DFT results

formula & method & remark & unrelaxed work of separation [J/m²] & spacing [Å] & work function of the contact [eV] & change of vacuum level on adding the sheet [eV] \\
\hline
TiC(100)/1L-GeS junction & r2SCAN+rVV10 & the sheet didn't stay whole & 1.32 & 2.44 & 4.68 & 0.556 \\
In(001)/1L-BiOBr junction & r2SCAN+rVV10 & - & 0.266 & 3.40 & 4.08 & 0.392 \\
PdTe$_{2}$/1L-GaTe junction & r2SCAN+rVV10 & - & 0.325 & 3.19 & 4.80 & -0.223 \\
monolayer SnS on Co(0001) & r2SCAN+rVV10 & the sheet didn't stay whole & 2.61 & 2.25 & 5.06 & -0.813 \\